PBE0-D3(BJ)//ωB97X-D3(BJ) gives the gas-phase dissociative ionization e⁻ + ZnMe2(NHMe2) → ZnMe(NHMe2)⁺ + CH3 + 2 e⁻ (remark: not checked against measurements) a thermochemical onset at 0 K of 7.83 eV. PBE0-D3(BJ)//ωB97X-D3(BJ) predicts that the gas-phase ion-pair formation e⁻ + AlCl2(NHtBu) → AlCl2⁻ + NHtBu⁺ (rearranged) + e⁻ (remark: not checked against measurements) has a thermochemical onset at 0 K of 6.80 eV.